Computed values

With r2SCAN, we obtain for orthorhombic Y5Ta2C7 (space group Cmmm) an average Bader volume per Y atom of 14.7 Å^3, an average Bader volume per Ta atom of 16.9 Å^3 and an average Bader volume per C atom of 15.1 Å^3. Calculations on Sr2MgCu2 (space group P4/mbm) with r2SCAN yield an average Bader volume per Sr atom of 21.6 Å^3, an average Bader volume per Mg atom of 26.0 Å^3 and an average Bader volume per Cu atom of 32.8 Å^3. With r2SCAN, we obtain for monoclinic Cu3Zn2 (space group C2/m) an average Bader volume per Cu atom of 12.3 Å^3 and an average Bader volume per Zn atom of 12.1 Å^3. Calculations on orthorhombic Ag2SbAsSe4 (space group Imma) with r2SCAN yield an average Bader volume per Ag atom of 19.4 Å^3, an average Bader volume per Sb atom of 21.6 Å^3, an average Bader volume per As atom of 18.6 Å^3 and an average Bader volume per Se atom of 25.5 Å^3. Calculations on monoclinic Ba3Mg7Ga4 (space group C2/m) with r2SCAN yield an average Bader volume per Ba atom of 29.4 Å^3, an average Bader volume per Mg atom of 13.9 Å^3 and an average Bader volume per Ga atom of 48.0 Å^3. Calculations on monoclinic C12H14CuN4O5 (space group C2) with r2SCAN+rVV10 yield an average Bader volume per Cu atom of 10.4 Å^3, an average Bader volume per C atom of 9.4 Å^3, an average Bader volume per O atom of 15.9 Å^3, an average Bader volume per N atom of 14.5 Å^3 and an average Bader volume per H atom of 4.6 Å^3. With r2SCAN, we obtain for hexagonal La23Mg4Ni7 (space group P63mc) an average Bader volume per La atom of 31.1 Å^3, an average Bader volume per Mg atom of 29.8 Å^3 and an average Bader volume per Ni atom of 25.9 Å^3. Calculations on triclinic C15H9BrClN2O3Re (space group P-1) with r2SCAN+rVV10 yield an average Bader volume per Cl atom of 31.2 Å^3. Calculations on tetragonal LaRh2Al2 (space group I4/mmm) with r2SCAN yield an average Bader volume per La atom of 21.2 Å^3, an average Bader volume per Rh atom of 27.2 Å^3 and an average Bader volume per Al atom of 9.6 Å^3. With r2SCAN+rVV10, we obtain for monoclinic Cs2CeP2S7 (space group C2) an average Bader volume per Cs atom of 37.1 Å^3, an average Bader volume per Ce atom of 20.5 Å^3, an average Bader volume per P atom of 10.3 Å^3 and an average Bader volume per S atom of 31.2 Å^3. Calculations on orthorhombic Ca3Ti2O7 (space group Pbcn) with r2SCAN yield an average Bader volume per Ca atom of 11.8 Å^3, an average Bader volume per Ti atom of 6.7 Å^3 and an average Bader volume per O atom of 13.5 Å^3. With r2SCAN+rVV10, we obtain for monoclinic C13H9N5O5Zn (space group C2/c) an average Bader volume per Zn atom of 9.1 Å^3, an average Bader volume per C atom of 9.4 Å^3, an average Bader volume per O atom of 14.7 Å^3, an average Bader volume per N atom of 10.6 Å^3 and an average Bader volume per H atom of 5.6 Å^3. Calculations on trigonal La6Al2GeS14 (space group P3) with r2SCAN yield an average Bader volume per La atom of 20.8 Å^3, an average Bader volume per Al atom of 5.0 Å^3, an average Bader volume per Ge atom of 12.2 Å^3 and an average Bader volume per S atom of 28.4 Å^3. Calculations on monoclinic C14H4O6 (space group P21/c) with r2SCAN+rVV10 yield an average Bader volume per C atom of 8.6 Å^3, an average Bader volume per H atom of 5.5 Å^3 and an average Bader volume per O atom of 16.0 Å^3. Calculations on trigonal Co2Pd (space group P-3m1) with r2SCAN yield an average Bader volume per Co atom of 11.2 Å^3 and an average Bader volume per Pd atom of 14.4 Å^3. With r2SCAN, we obtain for tetragonal Sr2Pd4InSb3 (space group P-4m2) an average Bader volume per Sr atom of 19.5 Å^3, an average Bader volume per Pd atom of 22.9 Å^3, an average Bader volume per In atom of 21.9 Å^3 and an average Bader volume per Sb atom of 26.5 Å^3. With r2SCAN+rVV10, we obtain for monoclinic Pb2ZnO2Br2 (space group C2/m) an average Bader volume per Pb atom of 23.3 Å^3, an average Bader volume per Zn atom of 11.1 Å^3, an average Bader volume per O atom of 13.4 Å^3 and an average Bader volume per Br atom of 32.0 Å^3. With r2SCAN, we obtain for ScTi3Sn2N2 (space group P3m1) an average Bader volume per Sc atom of 10.5 Å^3, an average Bader volume per Ti atom of 10.2 Å^3, an average Bader volume per Sn atom of 26.8 Å^3 and an average Bader volume per N atom of 12.8 Å^3. With r2SCAN, we obtain for orthorhombic Pr2Rh3Ge5 (space group Ibam) an average Bader volume per Pr atom of 19.8 Å^3, an average Bader volume per Rh atom of 19.5 Å^3 and an average Bader volume per Ge atom of 17.4 Å^3. Calculations on Dy5Si3B (space group P63/mcm) with r2SCAN yield an average Bader volume per Dy atom of 17.7 Å^3, an average Bader volume per Si atom of 31.1 Å^3 and an average Bader volume per B atom of 18.3 Å^3. With r2SCAN, we obtain for tetragonal LaNi2Ga2 (space group P4/nmm) an average Bader volume per La atom of 21.1 Å^3, an average Bader volume per Ni atom of 16.1 Å^3 and an average Bader volume per Ga atom of 16.6 Å^3. Calculations on monoclinic Tl2Pb3HfSe6 (space group C2/m) with r2SCAN+rVV10 yield an average Bader volume per Tl atom of 28.7 Å^3, an average Bader volume per Pb atom of 27.0 Å^3, an average Bader volume per Hf atom of 14.1 Å^3 and an average Bader volume per Se atom of 31.7 Å^3. With r2SCAN+U, we obtain for rhombohedral CrV6Sb3O24 (space group R3) an average Bader volume per Cr atom of 7.5 Å^3, an average Bader volume per V atom of 7.6 Å^3, an average Bader volume per Sb atom of 8.7 Å^3 and an average Bader volume per O atom of 16.9 Å^3. With r2SCAN+rVV10, we obtain for cubic La3GaN (space group Pm-3m) an average Bader volume per La atom of 25.0 Å^3, an average Bader volume per Ga atom of 39.5 Å^3 and an average Bader volume per N atom of 14.3 Å^3.